Simulation summary

Calculations on orthorhombic NaIn₂Bi (Cmcm) with r2SCAN+rVV10 yield a net moment of 0.00 μB per atom.